Simulation summary

Formula & Space group & Theory & Mean electron effective mass [m_e] \\
\hline
CdGeTeO6 & P312 & r2SCAN & 0.29 \\